Calculated properties

crystal, functional, upper limit of the phonon spectrum [cm-1], centroid of the phonon DOS [cm-1], Θ_D from the first moment of the phonon DOS [K], largest phonon DOS gap [cm-1], zero-point energy (ZPE) [meV atom⁻¹], isochoric specific heat capacity (298 K) [J g⁻¹ K⁻¹], experiment
C1b MnNiSb, r²SCAN, 239, 169, 325, 0, 31.5, 0.299, "Debye temperature = 312 K (bulk, from wave vector dependent scattering, inelastic neutron scattering)"